Calculated properties

crystal & space group & case & theory & E_surf [J/m^2] \\
\hline
C14 HfAl2 & P63/mmc & (10-10) surface, 4.5 Å film & PBE & 1.66 \\